[DFT-PBEsol] monoclinic Ga2B2AsSb3 (Pm): volume = 22 Å³ per atom
[SCAN] Lu2CH2 (I-4m2): calculated minimum direct band gap = 1.586 eV
[DFT-r2SCAN] tetragonal ordered W0.75Mo0.25O3 (P4/mmm), +1.12% shear, axes [100] and [001]: calculated electronic band gap = 0.5 eV
[DFT-r2SCAN] monoclinic Co4RuSi10 (C2/m): volume = 13 Å³ per atom
[PET-OMat-S (machine-learned potential)] cubic NiTmP (F-43m) (remark: without LO-TO splitting): highest Γ-point phonon frequency = 238 1/cm
[BKS (force field)] alpha-cristobalite SiO2 (P41212): E − E(C2/c) = 9.52 meV/atom
[DFT-PBEsol] trigonal LiSbSe2 (P3m1): volume = 28 Å³ per atom
[MACE-MPA-0 (machine-learned potential)] orthorhombic VWTa3C5 (Imm2), +1% equibiaxial strain in (001): energy difference ΔE with respect to the unstrained lattice = 4.064 meV/atom, average in-plane normal stress (+ tensile, − compressive) = 6.025 GPa
[DFT-PBE] monoclinic ordered Sc0.25Ga0.25Al0.5N (Pm), +4.5% equibiaxial strain in (010): conduction-band effective mass = 0.30 m0
[r²SCAN+D3(BJ)] tetragonal CuLaOSe (P4/nmm), -0.8% equibiaxial strain in (001): energy difference ΔE with respect to the unstrained lattice = 1.248 meV/atom, average in-plane normal stress (+ tensile, − compressive) = -1.328 GPa
[DFT-r2SCAN] monoclinic SbFeO2F2 (C2/c), under an applied pressure of 8 GPa: largest local spin magnetic moment μ_spin = 4.146 Bohr magnetons
[PET-OMat-S (machine-learned potential)] orthorhombic ordered Hf0.25Zr0.25Ti0.5Si2 (C222), +3.6% shear, axes [100] and [001]: energy difference ΔE with respect to the unstrained lattice = 5.477 meV/atom, shearing stress = 3.138 GPa